Calculated properties

| Crystal | Space group | Case | Functional | Remark | Result |
|---|---|---|---|---|---|
| monoclinic HPbOI | C2/m | - | HSE06 hybrid DFT | - | theoretical widest gap near the Fermi level 2.996 eV; theoretical gap between filled and empty levels 2.996 eV |
| tetragonal Co$_3$Pt$_4$Ni | I4/mmm | - | DFT (PBEsol) | - | lowest optical phonon at the zone centre (negative if imaginary) 86.62 cm⁻¹ |
| tetragonal Au$_2$SiTe$_4$ | I-42m | - | PET-OMat-S (machine-learned potential) | - | shear modulus (Hill average) 6.05 GPa; Young's modulus (Hill average) 16.91 GPa; elastic constant C11 30.17 GPa; elastic constant C12 21.73 GPa; elastic constant C13 27.94 GPa; elastic constant C33 45.03 GPa |
| triclinic Rb$_2$K$_2$LiAgAs$_2$ | P-1 | - | WC | doubtful: it includes the strain energy of another functional's geometry | energy of formation -0.41 eV/atom |
| ScBi2S4Cl | C2/m | (010) surface, 9.8 Å film | SOGGA | doubtful: it includes the strain energy of another functional's geometry | surface energy 0.67 J/m2 |
| hexagonal Hf$_4$ZnInC$_2$ | P-6m2 | Cd$_\text{In}$, on 1 of 4 sublattice sites | rev-vdW-DF2 | - | density of states within about 0.4 eV of the Fermi level 0.518 states/eV per atom |
| orthorhombic Mo$_2$C (010) | Pnnm | t$_{film}$ = 10.4 Å | HISS+SOC | - | density of states within about 0.2 eV of the Fermi level 0.453 states/eV per atom |
| Co3PdNi2 | P-6m2 | (11-20) surface, 3.8 Å film | HSE06 hybrid DFT | - | net moment 1.41 μB/atom |
| rhombohedral MgCoO$_3$ (0001) | R-3 | t$_{film}$ = 9.0 Å | optPBE-vdW | - | theoretical band gap 0.00 eV |
| orthorhombic Fe$_5$Ni$_6$Ge (001) | Immm | t$_{film}$ = 10.5 Å | DFT (PBEsol) | - | work function 4.73 eV |
| orthorhombic PtNi$_4$CuAl$_4$ | Amm2 | - | DFT (PBEsol) | - | volume 12.1 Å³/atom |
| monoclinic Zr$_2$S$_3$ (010) | C2/m | t$_{film}$ = 10.7 Å | r2SCAN meta-GGA | - | theoretical band gap 0.00 eV |